DFT results

Al$_{2}$Co$_{3}$Si(110) in P4/mmm, film 5.9 angstroms in thickness by HSE06 → calculated VBM–CBM gap 0.00 eV
ordered NbW$_{0.8}$Mo$_{0.2}$(110) in P4/mmm, film 6.8 angstroms in thickness by HSE06 → calculated VBM–CBM gap 0.00 eV
ZnNi$_{2}$V in P4/mmm by LDA → calculated VBM–CBM gap 0.00 eV
Au$_{3}$V(100) in P4/nmm, film 7.8 angstroms in thickness by PBEsol → calculated VBM–CBM gap 0.00 eV
CoMn$_{8}$(101) in I4/mmm, film 9.4 angstroms in thickness by PBEsol (remark: doubtful) → calculated VBM–CBM gap 0.00 eV
ordered Pb$_{2}$CdO$_{2}$Br$_{0.5}$Cl$_{1.5}$ in P1 by B3PW91 → calculated VBM–CBM gap 3.67 eV
SnRaLiNaSe$_{4}$ in I-4 by r2SCAN → calculated VBM–CBM gap 2.40 eV
TiPt2Al, (110) film, about 8 Å thick, with In for the outermost Al by HSE06 → calculated VBM–CBM gap 0.00 eV
CrMo$_{3}$(110) in P4/mmm, film 8.7 angstroms in thickness by PBEsol → calculated VBM–CBM gap 0.00 eV
CsO4Br in I41/amd by HSE06 → calculated VBM–CBM gap 5.68 eV
InPtY$_{2}$(110) in P4/mmm, film 5.0 angstroms in thickness by HISS → calculated VBM–CBM gap 0.00 eV
ZnAgHf in P-62m by HSE06 → calculated VBM–CBM gap 0.00 eV
Sr$_{3}$AsSb(100) in Pmmn, film 4.7 angstroms in thickness by HSE06 → calculated VBM–CBM gap 0.50 eV
HfTi2Ga2 in P4/mbm, (100) surface, 7.2 Å film by HISS → calculated VBM–CBM gap 0.00 eV
RhTi in Cmcm by HSE06 → calculated VBM–CBM gap 0.00 eV; vs observed: RhTi (phase not stated): band gap = 0 eV (a metal, no gap)
CsCl-type IrSc(110), film 9.0 angstroms in thickness by HISS → calculated VBM–CBM gap 0.00 eV
PtPu$_{2}$(001) in Pnma, film 9.2 angstroms in thickness by HSE06 → calculated VBM–CBM gap 0.00 eV
Zr2N in I41/amd, (001) surface, 7.1 Å film by HSE06 → calculated VBM–CBM gap 0.00 eV
Cd2SnGeAs4 in I-42m, (100) surface, 14.7 Å film by HSE06 → calculated VBM–CBM gap 0.41 eV
Al$_{2}$Zn$_{4}$Sc$_{3}$(010) in C2/m, film 6.5 angstroms in thickness by HSE06 → calculated VBM–CBM gap 0.00 eV
WTiO$_{3}$ in C2/m by LDA → calculated VBM–CBM gap 0.00 eV
HgNO$_{3}$I in Pnma by PBEsol+D3(BJ) → calculated VBM–CBM gap 2.03 eV
IrPd2Te6 in P-31m, (10-10) surface, 18.5 Å film by LDA → calculated VBM–CBM gap 0.00 eV
Al$_{4}$Pt$_{3}$Pd$_{3}$Ca$_{2}$ in Cmmm by HSEsol → calculated VBM–CBM gap 0.00 eV
NaLi2Sb in Fm-3m, (110) surface, 7.2 Å film by HSE06 → calculated VBM–CBM gap 0.94 eV
Zn$_{3}$Au$_{3}$Ca, (0001)-oriented film, ~10 Å thick, indexed on the ordered crystal's axes, outermost Ca replaced by Ba by HSE03 → calculated VBM–CBM gap 0.00 eV
YRhAl4Ge2 in R-3m by HSEsol → calculated VBM–CBM gap 0.00 eV
orthorhombic Sb$_{2}$Se$_{3}$ by HSE06@PBE → calculated VBM–CBM gap 1.27 eV; vs observed: band gap = 1.2 eV (orthorhombic, 0 K, approximate)
Al2Ge2O7 in C2/c, (001) surface, 13.7 Å film by r2SCAN → calculated VBM–CBM gap 4.12 eV
ordered CsKTe$_{0.75}$Se$_{0.25}$ in I4mm by GW (G₀W₀@r2SCAN) → calculated VBM–CBM gap 3.56 eV
AlNiSc(10-10) in P-62m, film 17.7 angstroms in thickness by HSE06 → calculated VBM–CBM gap 0.00 eV
NaRbTeBr$_{6}$(11-20) in P312, film 11.0 angstroms in thickness by HSE06 → calculated VBM–CBM gap 1.68 eV